First-principles data

formula	space group	theory	remark	Hill-averaged Young's modulus [GPa]
ordered InAs0.5P0.5	P-4m2, tetragonal	r2SCAN	doubtful	81.07